Task: estimate the r2SCAN+rVV10 result for Ge-doped polar orthorhombic (Pca2_1) ZrO2 with Ge on 3.12% of the cation sites and uncompensated vacancies on 1.56% of the O sites (at zero stress, single quasirandom Zr31GeO63 supercell without domain walls, tensor axes: 1 long axis, 3 along P (P = 0 in fluorite)) (remark: not checked against measurements).
Answer: piezoelectric coefficient d33 -3.0 pm/V, piezoelectric coefficient d31 -2.6 pm/V, piezoelectric coefficient d32 -3.6 pm/V, piezoelectric coefficient d15 -4.8 pm/V, piezoelectric coefficient d24 8.5 pm/V and effective piezoelectric coefficient d33,f of a clamped film along c -4.88 pm/V

Q: What does r2SCAN give for the (111) CTB in SiC [F-43m] (rotation twin, hole density of 2×10²⁰ /cm³ in the valence band)?
A: The excess volume per unit fault area, ΔV/A is 0.009 Å.

Q: What does PBE0-D3(BJ)//ωB97X-D3(BJ) give for the gas-phase dissociation ZrH3 → ZrH2 + H (remark: not checked against measurements)?
A: The BDE(0 K) is 2.94 eV.

Task: estimate the HSE06 on r2SCAN geometries result for an O atom (bonded to 3 Ga and 1 Zn; 3.14 Å from the defect) at an O vacancy holding one H (charge +1; as H on metal; the missing O was bonded to 1 In and 3 Zn; nearest metals Zn at 1.9 Å, Zn at 1.9 Å, Zn at 2.3 Å, In at 2.4 Å and Ga at 3.6 Å) in amorphous InGaZnO4 quenched at 270 K/ps (remark: such values missed their lab check; a learned potential made the glass).
Answer: ¹⁷O C_Q -3.07 MHz

Task: estimate the r2SCAN+rVV10 result for the reaction MoOF4 → MoOF4* (between the inhibitors) at a full inhibitor layer of butanethiol (bound by BuSH → C4H9S* + ½ H2; 5.6 per nm²), less one molecule per cell, on TiN(100) (clean surface) (1.78 nm² periodic slab model) (remark: not checked against measurements; other bonds change too; the reference layer relaxed to a lower form).
Answer: reaction energy from the separated reactants to the adsorbed products -2.17 eV

Q: What does transition-state theory on r2SCAN+rVV10 give for the reaction Ru(EtCp)(NC4H4) → Ru(EtCp)* + NC4H4* (Ru(EtCp)(NC4H4) = (ethylcyclopentadienyl)(pyrrolyl)ruthenium) at a full inhibitor layer of aniline (bound by aniline → C6H6N* + ½ H2; 1.9 per nm²), less one molecule per cell, on Ru (0001), bare (10 Pa gas pressure, 1.57 nm² cell) (remark: not checked against measurements; with estimated vibrations)?
A: The kB T² d ln k/dT for the reaction from the adsorbed state at 250 °C is 0.82 eV, the log10 of the forward prefactor in s⁻¹ at 250 °C, with the adsorbed state as the initial state is 13.1, the log10 of the rate constant from the adsorbed state in s⁻¹ at 250 °C is 5.2, the log10 of the back-reaction rate constant in s⁻¹ at 250 °C is 11.2 and the log10(r_fwd / s⁻¹) per site at 250 °C, reverse reaction neglected is 4.1.

Task: estimate the ωB97X-D3(BJ) result for gaseous TaCl4I.
Answer: μ 0.58 D

Q: What does r2SCAN give for N on O's site in amorphous In2O3 (at an O site originally bonded to In at 2.12 Å, In at 2.12 Å, In at 2.18 Å, In at 2.25 Å) (remark: a learned potential made the glass; not checked against measurements, and a related check on crystals missed; a single hole may be bound too weakly; one site in one model)?
A: The defect correlation energy U_eff is -0.42 eV.

Q: What does LAK on r2SCAN geometries give for SnO2 (tetragonal, P42/mnm) with 3.12% H occupancy of the O site (1.7×10²¹ cm⁻³) (neutral dopants on a regular lattice, r2SCAN cell of the dopant-free crystal, SOC off) (remark: not checked against measurements)?
A: The fraction of spectral weight remaining in the unfolded band at the Fermi surface (FS) is 67 %, the H band character at EF is 0.8 % and the pre-doping band weight on the replaced atom at EF is 1.4 %.

Task: estimate the r2SCAN+rVV10 result for trisilylamine adsorbed on bare θ-TaN(0001), ending in Ta (intact molecule, surface coverage 1.12 nm^-2) (remark: the surface is metastable, as it has a lower form; at best metastable, as a reacted form is lower in r2SCAN+rVV10).
Answer: minimum Si-Ta distance between adsorbate Si and surface Ta 2.62 Å, minimum N-Ta distance between adsorbate N and surface Ta 2.22 Å, minimum H-Ta distance between adsorbate H and surface Ta 1.88 Å, largest-magnitude change in Si-H bond length on adsorption (signed) 0.215 Å and largest-magnitude change in Si-N bond length on adsorption (signed) 0.104 Å

Q: What does HSE06-D3(BJ)//r2SCAN+rVV10 give for the reaction InCH3(g) → InCH3* (adsorption of a growth species) on clean Si(001)-2×1, with its top layer of Ge (computational cell spanning 2.36 nm^2) (remark: its k-points omit Γ, so the gap may be too wide)?
A: The calculated gap of the thin slab with its surface states (before adsorption) is 1.27 eV, the highest occupied level of the slab (before adsorption, relative to vacuum) is -5.49 eV, the lowest unoccupied level of the slab (before adsorption, relative to vacuum) is -4.22 eV, the calculated gap of the thin slab with its surface states (with the molecule adsorbed) is 1.21 eV, the highest occupied level of the slab (with the molecule adsorbed, relative to vacuum) is -5.19 eV and the lowest unoccupied level of the slab (with the molecule adsorbed, relative to vacuum) is -3.98 eV.

Q: What does rev-vdW-DF2 give for Ir (111) [Fm-3m] (remark: not checked against measurements)?
A: The surface energy γ is 2.6 J/m^2.

Task: estimate the scalar-relativistic r2SCAN result for the ruthenium–gold neutral-atom pair in isolation (screened-to-unscreened ratio of the internuclear potential, for the lowest state found) (remark: not checked against measurements).
Answer: Coulomb screening function at an internuclear distance of 0.4 Å 0.0628, Coulomb screening function at an internuclear distance of 0.45 Å 0.0491, Coulomb screening function at an internuclear distance of 0.5 Å 0.0389, Coulomb screening function at an internuclear distance of 0.6 Å 0.0255, Coulomb screening function at an internuclear distance of 0.7 Å 0.0172 and Coulomb screening function at an internuclear distance of 0.8 Å 0.0115

Q: What does LDA give for antipolar orthorhombic HfO2 (space group Pbca) in which yttrium substitutes for 12.5% of the cations and fluorine for 6.25% of the anions (fully relaxed Hf28Y4O60F4 supercell, one special quasi-random structure) (remark: not checked against measurements)?
A: The calculated VBM–CBM gap (counting any defect levels) is 4.3 eV.

Task: estimate the transition-state theory on CCSD(T)//PBE0-D3(BJ) result for the gas-phase reaction AsH2(NH2) → AsH + NH3 (remark: not checked against measurements; the products need a change of spin).
Answer: log10(k∞/s⁻¹) at 200 °C -8.6, log10(k∞/s⁻¹) at 300 °C -4.8 and log10(k∞/s⁻¹) at 400 °C -2.0

Q: What does rev-vdW-DF2 give for CH3N(CH3)CH2C(CH3)(O)O* → CH3N(CH2)CH2C(CH3)(O)O* + H* on Cu(111)?
A: The C-H bond length in the transition state (breaking bond) is 1.83 Å, the ν‡ (magnitude of the imaginary frequency, fixed slab) is 338 1/cm, the Q_ads^TS (Bader, net) is -0.96 e and the zero-point vibrational energy correction to the forward reaction barrier is -0.21 eV.